{"formula": "ZB ZnO containing 8.33% magnesium (cation basis)", "case": "stress-free, Zn44Mg4O48 SQS supercell, one configuration", "xc": "r2SCAN", "remark": "not checked against measurements", "relative energy (wurtzite phase = 0) [meV per formula unit]": 20.3}
{"formula": "wurtzite AlN with Sc on 27.1% of the cation sites", "case": "(0001) film at -1% biaxial strain, one quasi-random Al35Sc13N48 cell, single domain", "xc": "r²SCAN+rVV10", "piezoelectric tensor component e33 at fixed internal coordinates [C/m2]": -0.57, "e33 (internal-strain contribution) [C/m2]": 2.50, "unrelaxed-ion elastic constant C33 [GPa]": 398}
{"formula": "gallium-doped wurtzite Al0.83Sc0.17N (8.33% of cation sites)", "case": "σ = 0, Al36Sc8Ga4N48 SQS (one configuration), lowest path found for P reversal of 48 f.u., no constraint on the path", "xc": "HSE06 on r²SCAN+rVV10 geometries", "remark": "not checked against measurements", "energy barrier to polarisation reversal, ΔEb [meV per formula unit]": 74.9}
{"formula": "Li_ad on free-standing ML 2H-MoSe2", "xc": "rev-vdW-DF2", "remark": "depends on the cell's size; not checked against measurements", "formation energy of the neutral defect relative to bulk bcc Li [eV]": 0.06}
{"formula": "(21-32) twin boundary in WC-type WC", "xc": "r2SCAN", "smallest distance between two C atoms [angstrom]": 1.44, "smallest distance between an carbon atom and any tungsten atom [angstrom]": 2.10, "smallest distance between two W atoms [angstrom]": 2.57}
{"formula": "amorphous gallium-zinc oxide (1:5 Ga:Zn)", "case": "Ga atom (with a share of the trapped electrons; neighbours O at 1.84, 1.89 and 1.96 Å; nearest metal Zn at 2.35 Å; 3.86 Å from the defect) at interstitial H (charge -1; as a hydroxyl; nearest metals Zn at 2.4 Å, Zn at 2.4 Å, Zn at 2.4 Å, Ga at 2.9 Å and Zn at 2.9 Å)", "xc": "r²SCAN ΔSCF", "remark": "not checked against measurements; a learned potential made the glass; metals trap two of the electrons, and in HSE06 such forms are almost never as stable as charge +1; without the cell's charged background, about 0.2 eV higher per unit of positive charge", "Ga 2p core-level binding energy shift relative to the Ga average in the defect-free film [eV]": -0.80}
{"formula": "InGaZnO4 (amorphous, low density, 5.24 g/cm³)", "case": "O atom (bonded to 2 In and 2 Zn; 3.53 Å from the defect) at an O vacancy holding one H (charge +1; as H on metal; the missing O was bonded to 1 In, 1 Ga and 1 Zn; nearest metals In at 2.1 Å, Zn at 2.4 Å, Ga at 3.3 Å, In at 3.5 Å and Zn at 3.7 Å)", "xc": "r2SCAN", "remark": "not checked against measurements; a learned potential made the glass; includes a lasting rearrangement of the glass; without the cell's charged background, about 0.2 eV higher per unit of positive charge; with the core hole its sign may differ", "initial-state O 1s core-level binding energy shift relative to the O average in the defect-free film [eV]": -0.11, "change in the atom's initial-state O 1s binding energy on introducing the defect [eV]": -0.57}
{"formula": "In-Ga-Zn oxide (amorphous, 2:1:1 metal atomic ratio)", "case": "In atom (bonded to 5 O and 1 H; to 6 O without the defect; 2.29 Å from the defect) at an O vacancy holding one H (charge +1; as H on metal; the missing O was bonded to 3 In and 1 Zn; nearest metals In at 1.9 Å, In at 2.2 Å, In at 2.3 Å, Ga at 3.5 Å and Zn at 3.5 Å)", "xc": "r2SCAN", "remark": "not checked against measurements; a learned potential made the glass; includes a lasting rearrangement of the glass; without the cell's charged background, about 0.2 eV higher per unit of positive charge; with the core hole its sign may differ", "initial-state In 1s core-level binding energy shift relative to the In average in the defect-free film [eV]": 0.49, "change in the atom's initial-state In 1s binding energy on introducing the defect [eV]": 0.35}
{"formula": "a-Al2O3 with an OH site density of 7.2 sites/nm²", "case": "reaction CF3C2H4SH → C3H4F3S* + H* (by S-H scission), 1.11 nm² supercell, gas pressure 10 Pa", "xc": "transition-state theory on HSE06-D3(BJ)//r²SCAN+rVV10", "remark": "r2SCAN+rVV10 missed its lab check on sticking probabilities; a lower path may exist; one patch of a glass that a learned potential made; the slab has a lower form; with estimated vibrations", "log10 of the first-order rate constant for reaction of the adsorbed species, in s⁻¹, at 250 °C": 3.3}
{"formula": "hydroxylated (-111) surface of monoclinic HfO2 with 2.3 terminal and 2.3 bridging OH groups per nm²", "case": "F atom (bonded to C, and to Hf of the surface; one of 2 alike) of intact adsorbed octafluorocyclobutane, adsorption density 0.76 nm⁻²", "xc": "r²SCAN+rVV10", "interatomic distance between bonded F and C atoms [angstrom]": 1.34, "bond length between adsorbate F and surface Hf [angstrom]": 2.70, "vertical offset Δz from the highest non-H atom of the pre-adsorption surface [angstrom]": 0.7}
{"formula": "In-Ga-Zn oxide (amorphous, 10:1:1 metal atomic ratio)", "case": "O atom (of a hydroxyl; neighbours In at 2.15 Å (which has 5 O), In at 2.17 Å (6 O), In at 2.35 Å (5 O); H at 0.986 Å; 0.99 Å from the defect) at interstitial H (charge -1; as a hydroxyl; nearest metals In at 2.4 Å, In at 2.5 Å, In at 2.6 Å, In at 2.7 Å and In at 2.9 Å)", "xc": "LAK on r²SCAN geometries", "remark": "such values missed their lab check; a learned potential made the glass; the structure isn't a minimum in HSE06; it may ionize in a larger cell; metals trap two of the electrons, and in HSE06 such forms are almost never as stable as charge +1; includes a lasting rearrangement of the glass", "oxygen-17 quadrupolar coupling C_Q [MHz]": -5.54, "quadrupolar asymmetry parameter ηQ": 0.25}
{"formula": "Ag(111)-supported Au6 cluster", "case": "most stable cluster geometry obtained, surface reaction not included", "xc": "PBEsol", "remark": "the same calculation in r2SCAN+rVV10 missed its lab check; a larger cell may hold a lower, longer shape", "energy released per atom when isolated adatoms aggregate into the cluster (positive if exothermic) [eV]": 0.33, "E_detach (one atom to an isolated adatom) [eV]": 0.56, "energy per metal atom referenced to the bulk phase of the metal [eV]": 0.42, "energy released per atom on forming the adsorbed cluster from free gas-phase atoms (positive if exothermic) [eV]": 3.32, "energy to split into supported clusters of 4 and 2 atoms [eV]": 0.91, "energy to split into supported clusters of 3 and 3 atoms [eV]": 0.89}
{"formula": "amorphous SiO2 (densified)", "case": "one NO molecule, single-cell bottleneck in a ring containing 8 silicon and 8 oxygen atoms, center-to-nearest-atom distance 1.68 Å in the pristine glass, closest approach 2.36 Å between N and O", "xc": "rev-vdW-DF2 on r²SCAN+rVV10 geometries", "remark": "not checked against measurements; the glass is a bond-switching model; the search can miss sites where the gas takes an electron or reacts; a lower path may be missing", "percolation barrier for permeation through the glass, measured from the free gas [eV]": 1.66, "diffusion activation energy ED (maximum along the most favourable pathway through the glass, measured from the most stable site) [eV]": 1.86}
{"formula": "bare (110) face of RuAl", "case": "C atom (bonded to 3 H and O) of intact adsorbed SiMe3(OMe), adsorption density 1.00 nm⁻²", "xc": "PBEsol ΔSCF on r²SCAN+rVV10 geometries", "remark": "its lab check passed, but had no case like this; at best metastable, as a reacted form is lower", "C 1s core-level binding energy (CLBE, Fermi-level reference, aligned to one measured peak) [eV]": 286.22}
{"formula": "calcium- and fluorine-doped TiO2 anatase (1 Ca in place of titanium and 2 F in place of oxygen in 8 formula units)", "case": "space group P-42m, lowest-energy configuration sampled, fully relaxed at zero pressure", "xc": "r²SCAN+rVV10", "remark": "not checked against measurements", "shortest lattice parameter [angstrom]": 3.782, "intermediate lattice parameter [angstrom]": 3.782, "longest lattice parameter [angstrom]": 10.314, "V_cell/Z [Å3]": 36.89, "maximum atomic displacement from ideal positions [angstrom]": 0.74}
{"formula": "In-Ga-Zn oxide (amorphous, 3:1:1 metal atomic ratio)", "case": "O atom (bonded to 3 In; 3.40 Å from the defect) at interstitial H (charge -1; as H on metal; nearest metals In at 1.8 Å, Ga at 1.8 Å, In at 3.1 Å, Ga at 3.1 Å and In at 3.4 Å)", "xc": "r2SCAN", "remark": "such values missed their lab check; a learned potential made the glass; usually not the lowest form at this charge", "oxygen-17 quadrupolar coupling C_Q [MHz]": 5.60, "quadrupolar asymmetry parameter ηQ": 0.56}